Computed values

Compound; System; Method; Total net Bader charge summed over the adsorbate atoms [e]; ΔWF on adsorption [eV]; Highest unscaled harmonic adsorbate frequency ω_max [cm-1]
C2H5-precovered Ru(0001) (5.9 C2H5 per nm²) with adsorbed N2H4; surface cell area 1.02 nm²; rev-vdW-DF2; 0.17; -0.51; 3376